Simulation summary

With DFT (r2SCAN), we obtain for an Al–S defect pair (Al_Ga–S_O) in beta-gallium oxide (space group C2/m) (remark: Al_Ga–S_O(+6) can rearrange into a lower defect; Al_Ga–S_O(+6) may not be converged; the host may rearrange around Al_Ga–S_O(+4); the host may rearrange around Al_Ga–S_O(+6)) an ε(4+/6+) − E_v of -0.37 eV.